Computed values

Q: What does mBJ give for tetragonal Pb2HfSnO6 (P4/mmm) (5 GPa)?
A: The harmonic average of the effective mass of holes over crystal directions is 0.616 m_0.